Calculated properties

compound	space group	case	method	remark	result
epitaxial Cu strained to the in-plane lattice of Rh(110)	-	3 ML thick	r2SCAN+rVV10	the slab's magnetism may be an artefact	electronic work function (EWF) 4.54 eV; minimum interatomic distance between the first monolayer and substrate Rh 2.59 Å; first-layer Bader charge per atom 0.13 e; magnitude of the Hirshfeld spin moment per top-layer atom 0.00 Bohr magnetons; d-band center of the top layer relative to the Fermi level -2.22 eV
cubic W	Im-3m	free-standing (111) nanofilm (thickness 0.73 nm), 8 ML thick	r²SCAN	this method missed its lab check on elements' work functions; magnetic here, unlike the bulk, perhaps spuriously	workfunction ϕ 4.32 eV
cubic Ir	Fm-3m	freestanding 0.97-nm-diameter nanowire oriented along the [110] direction, 14 atoms per period	RPBE on rescaled r2SCAN geometries	this method missed its lab check on elements' work functions	workfunction ϕ 5.09 eV
an adlayer of atomic P on Ru(0001)	-	1.02 nm² cell	rev-vdW-DF2	-	work function at a coverage of 1.0 per nm² 5.31 eV; Bader net charge per adsorbed species (mean) at 1.0/nm² -0.14 e; work function at a coverage of 3.9 per nm² 5.40 eV; Bader net charge per adsorbed species (mean) at 3.9/nm² -0.15 e; work function at a coverage of 5.9 per nm² 5.46 eV; Bader net charge per adsorbed species (mean) at 5.9/nm² -0.06 e
epitaxial Rh strained to the in-plane lattice of Hf(0001)	-	2 ML thick	r2SCAN+rVV10	the slab's magnetism may be an artefact	electronic work function (EWF) 4.58 eV; minimum interatomic distance between the first monolayer and substrate Hf 2.64 Å; magnitude of the Hirshfeld spin moment per top-layer atom 1.48 Bohr magnetons; d-band center of the top layer relative to the Fermi level -1.47 eV
SiF adsorbed on Mo(111)	-	1.2 nm² surface supercell	rev-vdW-DF2	lies above a mixture of thinner and denser layers in rev-vdW-DF2	work function at a coverage of 6.7 per nm² 6.03 eV; Bader net charge per adsorbed species (mean) at 6.7/nm² -0.39 e
Cl-covered Ni(111) at a coverage of 9.6 Cl atoms/nm², starting from the clean surface	-	surface unit cell of 0.62 nm²	r2SCAN+rVV10	this method missed its lab check on level shifts	electronic work function 5.46 eV; ΔΦ relative to the unmodified surface 0.52 eV
an adlayer of AlF on Rh(211)	-	1.07 nm² cell	rev-vdW-DF2	lies above a mixture of thinner and denser layers in rev-vdW-DF2	work function at a coverage of 9.4 per nm² 4.71 eV; Bader net charge per adsorbed species (mean) at 9.4/nm² 1.11 e; work function at a coverage of 12.2 per nm² 4.88 eV; Bader net charge per adsorbed species (mean) at 12.2/nm² 1.16 e; work function at a coverage of 13.1 per nm² 4.85 eV; Bader net charge per adsorbed species (mean) at 13.1/nm² 1.18 e
TiN(111), with a full layer of O in the places of the next N	-	0.93 nm² cell	r2SCAN+rVV10	-	electronic work function 5.63 eV
SiH3 adlayer on the Si-terminated Mo5Si3 (110) facet	-	1.01 nm² surface supercell	rev-vdW-DF2	at best metastable in rev-vdW-DF2; a forced packing, past saturation	work function at a coverage of 9.9 per nm² 4.45 eV; Bader net charge per adsorbed species (mean) at 9.9/nm² -0.09 e
TaAs	I41md	free-standing 0.45 nm thick (112) film, 4 atomic layers, unlike faces with the top one Ta-terminated	RPBE on rescaled r2SCAN geometries	this method missed its lab check on elements' work functions; counted from a Fermi level inside its gap	average work function of the top and bottom surfaces 4.33 eV
SiCl adsorbate layer on the Si termination of C49-TiSi2(021) (axis convention a < c < b)	-	1.36 nm² surface supercell	rev-vdW-DF2	the surface itself rearranges	work function at a coverage of 5.2 per nm² 5.38 eV; Bader net charge per adsorbed species (mean) at 5.2/nm² -0.21 e; work function at a coverage of 8.1 per nm² 5.44 eV; Bader net charge per adsorbed species (mean) at 8.1/nm² -0.13 e
PF3* on Al/Co-terminated CoAl(110)	-	0.91 nm² surface supercell	rev-vdW-DF2	at best metastable in rev-vdW-DF2; a forced packing, past saturation	work function at a coverage of 7.7 per nm² 5.54 eV; Bader net charge per adsorbed species (mean) at 7.7/nm² -0.25 e
orthorhombic Ni1 Si1	Pnma	freestanding 1.07-nm-diameter nanowire oriented along the [001] direction, 42 atoms per unit cell, composition Ni21Si21	r²SCAN	this method missed its lab check on elements' work functions; partly reconstructed from the ideal cut	workfunction ϕ 4.60 eV
IrAl	Pm-3m	free-standing 2.96 nm thick (110) film, 14 atomic layers	r²SCAN	this method missed its lab check on elements' work functions	workfunction ϕ 5.11 eV
SiF overlayer on CsCl-structured RuSi(110) with both Ru and Si exposed	-	0.97 nm² surface supercell	rev-vdW-DF2	-	work function at a coverage of 1.0 per nm² 5.23 eV; Bader net charge per adsorbed species (mean) at 1.0/nm² 0.46 e; work function at a coverage of 4.1 per nm² 5.34 eV; Bader net charge per adsorbed species (mean) at 4.1/nm² 0.48 e; work function at a coverage of 8.2 per nm² 6.47 eV; Bader net charge per adsorbed species (mean) at 8.2/nm² 0.20 e